Simulation summary

compound  symmetry  system  method  result
ordered Cs0.5Li0.5Ge  Fd-3m  -  r2SCAN  atomic volume 31 A^3/atom
Re3N4  I-43d  -  r2SCAN  volumetric mass density 11.32 g cm⁻³; atomization energy per atom 5.68 eV atom⁻¹; DOS at EF 0.665 per eV per atom
LaSc2NbS6  P21/m  -  r2SCAN+rVV10  atomic volume 20 A^3/atom
Sn2Fe2Ho2C  C2/m  non-spin-polarized  r2SCAN  E_form -0.3 eV atom⁻¹
SrCaAu2As2  P-3m1  -  r2SCAN+rVV10  E_form -1.0 eV atom⁻¹
Zn3Fe3As4  Pmmn  -  r2SCAN+rVV10  calculated direct band gap 0.17 eV
CuTiLaSi  Cmcm  non-spin-polarized  r2SCAN  atomic volume 20 A^3/atom
pyrochlore Ru2Cd2O7  -  -  HSE06  net spin moment 0.0 μ_B/atom
Sn8Hg  R-3m  -  r2SCAN+rVV10  E_form 0.1 eV atom⁻¹
phosphorus pentabromide  P4/nmm  -  diffusion Monte Carlo on cohesion (with LDA's fixed nodes)  diffusion Monte Carlo cohesive energy 2.01 eV atom⁻¹
Li2Ni2(SO4)3  C2/c  -  r2SCAN+U  E_form -1.7 eV atom⁻¹
Cd4Ru3FeSc8  Pm-3m  -  r2SCAN  maximum magnetic moment on an individual atom 0.94 μ_B; magnetic polarization J 0.00 T; spin polarization ratio at the Fermi energy (absolute value) 0.00 %; energy advantage of parallel spin alignment over the best alternative arrangement -11 meV per magnetic atom